Computed values

Compound & Space group & Functional & Remark & Energy of mixing ΔE$_{mix}$ (reference states: ZrAlN$_{2}$ and HfAlN$_{2}$, both in space group P$\bar{3}$m1) [meV per atom] \\
\hline
Al$_{4}$ZrHf$_{3}$N$_{8}$ & P$\bar{3}$m1 & PBEsol & doubtful: it includes the strain energy of another functional's geometry & -1.210 \\